DFT results

Compound	Symmetry	Functional	Density of states at the Fermi energy including spin-orbit interaction [per eV per atom]
Na3Mn2PuS6	C2/m	r²SCAN	0.33
hexagonal Y2Cu2SnSi	P-6m2	r²SCAN	0.35
Sr2IrSi2	C2/m	r²SCAN	0.34
monoclinic Rb2CePa2Te6	C2/m	r2SCAN+rVV10	0.60